Calculated properties

crystal, space group, case, theory, remark, result
orthorhombic In2Ga5As6Sb, No. 44, -, DFT (PBEsol), -, calculated occupied-unoccupied gap 0.000 eV
trigonal Cd5HgSeTe5, No. 156, "neutral cadmium monovacancy (site 5 of 5), 36-atom cell", HSE06 hybrid DFT, -, calculated occupied-unoccupied gap 0.000 eV
cinnabar-type cadmium telluride, -, -, DFT (PBEsol), -, calculated occupied-unoccupied gap 0.097 eV
monoclinic Ge2Si13C, No. 8, "arsenic substitutional on silicon (site 13 of 13), 1 in 39", r2SCAN meta-GGA, -, calculated occupied-unoccupied gap 0.000 eV
spinel magnesium orthosilicate, -, "cobalt substitutional on magnesium, 1 in 16", HSE06 hybrid DFT, -, calculated occupied-unoccupied gap 2.746 eV; net μ_spin per cell 3 Bohr magnetons; largest local spin magnetic moment μ_spin 2.687 Bohr magnetons
monoclinic AuGa5Te8, No. 5, "antimony substitutional on tellurium (site 2 of 4), 1 in 16", HSE06 hybrid DFT, -, calculated occupied-unoccupied gap 0.000 eV
orthorhombic Sn3Ge8Si, No. 25, -, HSE06 hybrid DFT, -, calculated occupied-unoccupied gap 0.044 eV
rhombohedral Ga2Al5P4Sb3, No. 160, "tin substitutional on aluminum (site 1 of 5), 5% Sn", HSE06 hybrid DFT, -, calculated occupied-unoccupied gap 0.000 eV
Mg2Si, Fm-3m, "Se substituting for Mg, 1 in 16", DFT (PBEsol), -, calculated occupied-unoccupied gap 0.000 eV
laitakarite (Bi4Se3), -, "vanadium substitutional on bismuth (3-fold site), 1 in 16", mBEEF, "doubtful: the moment doesn't fit the electron count, so bands are partly filled on this k-mesh", calculated occupied-unoccupied gap 0.000 eV
tetragonal Cd2Hg5Te7, No. 119, "indium substitutional on mercury (site 1 of 3), 1 in 10", HSE06 hybrid DFT, -, calculated occupied-unoccupied gap 0.000 eV
trigonal In8P3As5, No. 156, "mercury substitutional on indium (site 3 of 8), 1 in 24", DFT-LDA, -, calculated occupied-unoccupied gap 0.000 eV
orthorhombic PtCuPS2, No. 36, "neutral antisite copper on the platinum sublattice, 30-atom cell", DFT (PBEsol), -, calculated occupied-unoccupied gap 0.000 eV
orthorhombic In7N2PAs4, No. 44, "neutral arsenic monovacancy (site 4 of 4), 28-atom cell", HSE06 hybrid DFT, -, calculated occupied-unoccupied gap 0.000 eV
triclinic Nb2Sn3S6Se4, No. 1, -, rVV10, doubtful: it relaxed to a cell whose proportions differ from the given one's by over 8%, calculated occupied-unoccupied gap 0.165 eV
MgZn3S2Te2, P3m1, "Al substituting for Mg (next to 3 S and 1 Te), 1 in 6", r2SCAN meta-GGA, -, calculated occupied-unoccupied gap 0.000 eV
monoclinic CaVF5, No. 15, -, r2SCAN meta-GGA, -, calculated occupied-unoccupied gap 0.933 eV
chalcopyrite copper indium sulfide, No. 122, "tellurium substitutional on copper, 1 in 8", DFT-LDA, -, calculated occupied-unoccupied gap 0.000 eV
pilsenite (Bi4Te3), -, "sulfur substitutional on tellurium (6-fold site), 1 in 12", r2SCAN meta-GGA, "doubtful: the k-points may have missed a band edge, or a crossing of bands", calculated occupied-unoccupied gap 0.016 eV
triclinic Ge6S3SeTe2, No. 1, "arsenic substitutional on tellurium (site 1 of 2), 1 in 4", DFT (PBEsol), -, calculated occupied-unoccupied gap 0.000 eV
LiNbO3-type zinc metatitanate, No. 161, "copper substitutional on zinc, 1 in 8", HSE06 hybrid DFT, -, calculated occupied-unoccupied gap 3.401 eV; net μ_spin per cell 1 Bohr magnetons; largest local spin magnetic moment μ_spin 0.753 Bohr magnetons
RuAl2, I4/mmm, "Co substituting for Al, 1 in 32", r2SCAN meta-GGA, "doubtful: the moment doesn't fit the electron count, so bands are partly filled on this k-mesh", calculated occupied-unoccupied gap 0.000 eV
chalcopyrite cadmium tin arsenide, -, "antimony substitutional on arsenic, 1 in 16", SOGGA, -, calculated occupied-unoccupied gap 0.020 eV
tetragonal yttrium orthovanadate, No. 141, "iridium substitutional on vanadium, 25% Ir", r2SCAN+D3(BJ), -, calculated occupied-unoccupied gap 0.665 eV
tetragonal MgBeSi2P4, No. 82, "gallium substitutional on silicon (site 1 of 2), 1 in 10", HSE06 hybrid DFT, -, calculated occupied-unoccupied gap 0.000 eV
tetragonal Cu3VS4, No. 121, -, mBJ, -, calculated occupied-unoccupied gap 0.159 eV
orthorhombic HfPtSi, No. 62, "manganese substitutional on silicon, 1 in 8", AM05, "doubtful: the moment doesn't fit the electron count, so bands are partly filled on this k-mesh", calculated occupied-unoccupied gap 0.000 eV
beta-LiVPO5, -, -, HSE03, -, calculated occupied-unoccupied gap 2.594 eV; largest local spin magnetic moment μ_spin 1.012 Bohr magnetons
zirconium tungstate, -, "nitrogen substitutional on oxygen (1-fold site) in a sheet, 1 in 24", DFT (PBEsol), -, calculated occupied-unoccupied gap 0.386 eV
pyrochlore lanthanum stannate, -, "titanium substitutional on lanthanum, 1 in 8", HISS, -, calculated occupied-unoccupied gap 3.484 eV; net μ_spin per cell 1 Bohr magnetons; largest local spin magnetic moment μ_spin 0.766 Bohr magnetons
monoclinic Cd7SnS2Se6, No. 8, "neutral cadmium monovacancy (site 6 of 7), 32-atom cell", r2SCAN meta-GGA, -, calculated occupied-unoccupied gap 0.000 eV
LuPdAs, P31m, "Au substituting for Pd, 1 in 9", WC, -, calculated occupied-unoccupied gap 0.000 eV